With HISS+SOC, we obtain for a (010)-oriented surface of RuSeTe (P2₁/c) (12.3 Å slab) (remark: doubtful: it includes the strain energy of another functional's geometry) a surface energy σ of 1.12 J m⁻².